ReFe4Co4Ni (P4mm) by PBEsol -> formation energy per atom 0.0 eV per atom
Zr₄TiAl₃ intermetallic (Fmmm) by optB88-vdW (remark: doubtful: it includes the strain energy of another functional's geometry) -> formation energy per atom -0.3 eV per atom
MnFe₂Al₄ intermetallic (R-3m) by RPA@PBEsol (remark: not the ground state; doubtful: it includes the strain energy of another functional's geometry) -> formation energy per atom -0.2 eV per atom
B₄NP₂Sb (P3m1) by r2SCAN -> formation energy per atom 0.1 eV per atom
CsLi2I3 (P-4m2) by HSE06 -> formation energy per atom -1.5 eV per atom
MoSnSSe3 (Cm) by rev-vdW-DF2 -> formation energy per atom -0.4 eV per atom
Ca₃InNSb₂ (Immm) by HSE06 (remark: doubtful: it includes the strain energy of another functional's geometry) -> formation energy per atom -0.8 eV per atom
BrF₃PdTl₂ (Amm2) by SevenNet-l3i5 (machine-learned potential) -> formation energy per atom -1.4 eV per atom
Ca2ScTaO6 (P4/mmm) by PBEsol -> formation energy per atom -3.2 eV per atom
Pt₂PdSe₆ (platinum palladium selenide) (P-31c) by r²SCAN+D3(BJ) -> formation energy per atom -0.4 eV per atom
In₄S₄Se (C2/m) by PET-MAD-S 1.6 (machine-learned potential) -> formation energy per atom -0.7 eV per atom
La6GePb2 (Amm2) by SevenNet-l3i5 (machine-learned potential) (remark: doubtful) -> formation energy per atom -0.6 eV per atom
TiCrNb₂C₄ (titanium chromium niobium carbide) (C2/m) by PBEsol -> formation energy per atom -0.5 eV per atom
NaAlAs (sodium aluminum arsenide) (C2/m) by r2SCAN -> formation energy per atom -0.5 eV per atom
RuNiPtAl intermetallic (F-43m) by RPA@PBEsol (remark: doubtful: it includes the strain energy of another functional's geometry) -> formation energy per atom -0.2 eV per atom
AsMgP (Pna2₁) by WC (remark: doubtful: it includes the strain energy of another functional's geometry) -> formation energy per atom -0.3 eV per atom
Sr₂CoWO₆ (strontium cobalt tungsten oxide) (Fm-3m) by PBEsol -> formation energy per atom -2.4 eV per atom
BaNiO₅PdY (P4mm) by r2SCAN -> formation energy per atom -2.1 eV per atom
HfRh₄In₂Si (hafnium rhodium indium silicide) (P4/mmm) by r2SCAN -> formation energy per atom -0.7 eV per atom
BaO₉Si₄ (C2) by HSE06 -> formation energy per atom -2.9 eV per atom
Al₄AsGa₂P₅ (P3m1) by HSE06 -> formation energy per atom -0.6 eV per atom
Au4Sc4TeSe7 (Pm) by r2SCAN (remark: doubtful: it includes the strain energy of another functional's geometry) -> formation energy per atom -1.1 eV per atom
YSc₄Ni₅ intermetallic (P4/mmm) by MACE-MPA-0 (machine-learned potential) -> formation energy per atom -0.5 eV per atom
Ga9SnBi2 (P4/mmm) by r2SCAN (remark: doubtful: it includes the strain energy of another functional's geometry) -> formation energy per atom 0.2 eV per atom
FeNi₃Ag intermetallic (Cmcm) by HSE06 (remark: doubtful: it includes the strain energy of another functional's geometry) -> formation energy per atom 0.1 eV per atom
Co₂ZnGa intermetallic (I4/mmm) by PBEsol -> formation energy per atom -0.1 eV per atom
C₂₀H₂₈S₄ (P-1) by SevenNet-l3i5 (machine-learned potential) (remark: doubtful: it includes the strain energy of another functional's geometry) -> formation energy per atom -0.1 eV per atom
Y₃AgCd₂ intermetallic (P-3m1) by TM (remark: doubtful: it includes the strain energy of another functional's geometry) -> formation energy per atom -0.3 eV per atom
Cd₄Hg₄Se₇Te (Pmm2) by LDA (remark: doubtful: it includes the strain energy of another functional's geometry) -> formation energy per atom -0.3 eV per atom
BaIn₄As₂ (barium indium arsenide) (C2/m) by N12 (remark: doubtful: it includes the strain energy of another functional's geometry) -> formation energy per atom -0.2 eV per atom
MoNi7 (Fm-3m) by PBEsol -> formation energy per atom 0.0 eV per atom
MgV₄Co₅ intermetallic (P4/mmm) by SevenNet-0 (machine-learned potential) -> formation energy per atom -0.1 eV per atom